DFT results

crystal, symmetry, case, method, "ωE (stiffest axis, all other atoms clamped, 96-site cell, 1 k-point) [1/cm]"
hafnium dioxide, "Pca21, No. 29", "substitutional silicon on the hafnium site, charge 0, C1 symmetry, atom: the defect's Si, with 6 O as neighbours", PBEsol at r2SCAN's lattice, 478